Calculated properties

clean monoclinic ZrO2(-111) surface, I atom (in I3Ti; bonded to Ti, and to 2 Zr of the surface) of reacted TiI4 (split into I3Ti (on O and Zr) and I (on Zr)), at a coverage of 0.75/nm²; HSE06 ΔSCF on r²SCAN+rVV10 geometries (remark: not checked against measurements; other products may be lower); core-level I 3d5/2 binding-energy shift (relative to I bonded to Ti in gaseous titanium tetraiodide) -1.58 eV